Calculated properties

HfO2 [Pca21], interstitial O next to interstitial O, charge -1, spin 1/2, about C1 symmetry, nucleus: Hf with 9 O at 2.03 to 2.85 Å, 2.08 Å from the atom with the most spin | r2SCAN on HSE06 geometries (remark: this charge is never the stable one; the electron may be partly the host's own) | net spin within the atom's Voronoi cell: -0.012 electrons
HZO (HfZrO$_4$) [No. 7], N–Ta defect pair ($\mathrm{N_{O}}$–$\mathrm{Ta_{Hf}}$), polar orthorhombic phase, Hf and Zr in alternate (001) planes, charge -1, spin 1/2, on the O site with 2 Hf and 2 Zr at a mean 2.19 Å, about C1 symmetry, nucleus: Zr with 7 O at 2.04 to 2.25 Å, 3.46 Å from the atom with the most spin | PBEsol on HSE06 geometries | net spin within the atom's Voronoi cell: 0.027 electrons
4H-silicon carbide [No. 186], P–Ti defect pair ($\mathrm{P_{Si}}$–$\mathrm{Ti_{Si}}$), 4H polytype, charge 0, spin 1/2, on the quasi-cubic site of Si and the quasi-cubic site of Si, about C1 symmetry, nucleus: P with 4 C at 1.75 to 1.83 Å, part of the defect, 3.16 Å from the atom with the most spin | PBEsol on HSE06 geometries | net spin within the atom's Voronoi cell: 0.027 electrons